Computed values

[r²SCAN] Mg2BaN2 [P-3m1], (0001) slab: ionization potential = 1.68 eV
[r²SCAN+rVV10] CrBrCl2 [C2/m]: density = 3.57 g/cm³, energy above competing phases = 1 meV/atom, cohesive energy = 3.37 eV/atom
[r²SCAN] GaSm [Fm-3m], no spin: volume = 27.6 Å³ per atom
[r²SCAN] tetragonal RuTa: energy of formation = -0.35 eV per atom
[a learned potential, on a structure that the potential relaxed and DFT didn't] Li9Sc26Ru18 [P4mm]: volume by a learned potential, on a structure that it relaxed and DFT didn't = 18.51 Å³ per atom, formation energy by a learned potential, on a structure that it relaxed and DFT didn't = -0.357 eV per atom, energy above rivals by a learned potential, on a structure that it relaxed and DFT didn't = 89 meV per atom
[r²SCAN] InZn4Cu15 [P4/mmm], (001) slab: surface energy = 1.21 J/m²
[r²SCAN] MnCu3Te4 [P-43m] (remark: the magnetic order is undecided): net moment = 0.35 μB per atom
[GGA-PBEsol] Tl2PbBi [P4mm], (103) surface: surface energy = 0.35 J/m²
[r²SCAN] Ca8Nb7SbO32 [P1]: bulk modulus = 98 GPa
[r²SCAN, against HSE06's band edges] Ba5Ge2N6 [C2/c], Al incorporated on the Ge sublattice: defect's donor level, below the conduction-band bottom = 1.45 eV, defect's acceptor level, above the valence-band top = 0.83 eV, defect's deepest level, from the nearer band edge = 0.83 eV
[r²SCAN+rVV10] Pt(CH5N)2(C5H6ON3)2·4H2O [P-1]: bulk modulus = 19 GPa
[r²SCAN] Hg8MoAs7P8 [P1]: volume = 25.1 Å³ per atom